DFT results

At the PBEsol ΔSCF on r²SCAN+rVV10 geometries level, a Ti atom (in Cl3Ti; bonded to 3 Cl, and to 2 Si and 2 Ti of the surface) of reacted TiCl4 (split into Cl3Ti (on Si and Ti) and Cl (on Ti)) on bare C54-TiSi2(001) (coverage 0.64 per nm²) (remark: not checked against measurements; the thin slab distorts; the surface is metastable, as it has a lower form; other products may be lower; less sure for a transition metal in a compound) shows a ΔBE(Ti 2p3/2) vs. Ti bonded to 4 Cl in gas-phase TiCl₄, after adding the work function Φ of the adsorbate-free surface of -6.34 eV. At the RPBE ΔSCF on r²SCAN+rVV10 geometries level, a surface Ti atom (bonded to 5 N, and to Cl of the adsorbate; 0.1 Å below the adsorbate-free surface's top heavy atom; one of 4 alike) beside intact adsorbed SiCl4 on bare TiN(100) (coverage 0.86 per nm²) (remark: its lab check passed, but had no case like this; at best metastable, as a reacted form is lower) shows a Ti 2p3/2 CLS relative to the substrate component of 0.01 eV.